Simulation summary

W (110), bare, reaction SiH3(NSi2H6) → SiH3* + NSi2H6* at a full inhibitor layer of aniline (bound by aniline → C6H6N* + ½ H2; 2.7 per nm²), 1.48 nm² slab cell, gas phase at 10 Pa by transition-state theory on optB88-vdW//r2SCAN+rVV10 (remark: not checked against measurements; an unconfirmed saddle; other bonds change too; the product can fall back, so it assumes a further step that takes 1 s; the true top may be higher; with estimated vibrations) → log10(r_net / s⁻¹) per site at 150 °C, competing reactions neglected -6.4, log10(r_net / s⁻¹) per site at 250 °C, competing reactions neglected -8.6, log10(r_net / s⁻¹) per site at 350 °C, competing reactions neglected -10.0
amorphous HfO2 surface bearing 6.7 OH groups per nm², reaction [C2H2N3]* + HfCp(NMe2)3 → NMe2* + [C2H2N3]Hf(C5H5)(NMe2)2* (HfCp(NMe2)3 = (cyclopentadienyl)tris(dimethylamido)hafnium) at a full inhibitor layer of 1,2,4-triazole (bound by triazole + OH* → C2H2N3* + H2O; 4.2 per nm²), 1.19 nm² slab cell, gas phase at 10 Pa by transition-state theory on optB88-vdW//r2SCAN+rVV10 (remark: not checked against measurements; an unconfirmed saddle; one patch of a glass that a learned potential made; the product can fall back, so it assumes a further step that takes 1 s; with estimated vibrations) → log10(r_net / s⁻¹) per site at 150 °C, competing reactions neglected -17.5, log10(r_net / s⁻¹) per site at 250 °C, competing reactions neglected -15.5, log10(r_net / s⁻¹) per site at 350 °C, competing reactions neglected -14.7
bare (100) face of TiN, reaction C8H17S* → C8H16 + SH* at a full inhibitor layer of 1-octanethiol (bound by OctSH → C8H17S* + ½ H2; 5.6 per nm²), 1.78 nm² surface unit cell by transition-state theory on optB88-vdW//r2SCAN+rVV10 (remark: r2SCAN+rVV10 missed its lab check on layers' densities and losses; with estimated vibrations) → log10(r_net / s⁻¹) per site at 150 °C, competing reactions neglected -21.0, log10(r_net / s⁻¹) per site at 250 °C, competing reactions neglected -14.4, log10(r_net / s⁻¹) per site at 350 °C, competing reactions neglected -9.9, log10(r_net / s⁻¹) per site at 450 °C, competing reactions neglected -6.7
amorphous SiO2 with 4.1 OH per nm², reaction [C6H6O3P]* + Ru(tmm)(CO)3 → [C6H6O3P]Ru(tmm)(CO)2* + CO (Ru(tmm)(CO)3 = tricarbonyl(trimethylenemethane)ruthenium) at a full inhibitor layer of phenylphosphonic acid (bound by PhPO3H2 + OH* → PC6H6O3* + H2O; 3.4 per nm²), 1.45 nm² cell, gas at 10 Pa by transition-state theory on HSE06-D3(BJ)//r2SCAN+rVV10 (remark: not checked against measurements; an unconfirmed saddle; one patch of a glass that a learned potential made; the slab has a lower form; with estimated vibrations) → log10(r_net / s⁻¹) per site at 150 °C, competing reactions neglected -17.4, log10(r_net / s⁻¹) per site at 250 °C, competing reactions neglected -14.4, log10(r_net / s⁻¹) per site at 350 °C, competing reactions neglected -12.3